Simulation summary

BaPb2Te3 [P-3m1] / HSE06 hybrid DFT / min. optical phonon freq. at Γ (imag. as negative): 31.28 1/cm